We ran PBEsol ΔSCF on r²SCAN+rVV10 geometries on a C atom (in C10H25HfN2O; bonded to 2 H, N and C; one of 2 alike) of the adsorbed product of the step O-Hf(NEtMe)3* + tBuOH → O-Hf(NEtMe)2(OtBu)* + HNEtMe (earlier: Hf(NEtMe)4 binds at O-H and loses NEtMe as HNEtMe) on hydroxylated α-cristobalite SiO2(101) (single silanols, 4.9 OH/nm²) (surface coverage 0.61 nm⁻²) (remark: not checked against measurements; the product may have lower forms) and found that its core-level C 1s binding-energy shift (relative to C bonded to 2 H, N and C in gaseous Hf(NEtMe)4) is -0.28 eV.